DFT results

| Crystal | System | Functional | Remark | Result |
|---|---|---|---|---|
| Zn$_{0.67}$Mg$_{0.33}$O (wurtzite), Al content 4.17% of cation sites, compensating cation vacancies 2.08% of cation sites | relaxed lattice parameters and positions (zero stress), one Zn$_{29}$Mg$_{16}$Al$_{2}$O$_{48}$ SQS, no configurational averaging | DFT (LDA) | the same calculation in r2SCAN+rVV10 missed its lab check | ordinary component of the high-frequency dielectric tensor, E ⊥ c 3.88; ε$_{∞}$ parallel to c 3.96 |
| non-crystalline SiO$_{2}$ with 4.1 surface OH groups per square nanometer | bis(cyclopentadienyl)dimethylhafnium adsorbed, supercell area of 1.45 nm² | r2SCAN+rVV10 | one patch of a glass that a learned potential made; the slab has a lower form | shortest adsorbate–surface C–H distance (C of the adsorbate, H of the surface) 2.10 Å; total Bader charge of the adsorbed molecule 0.06 e |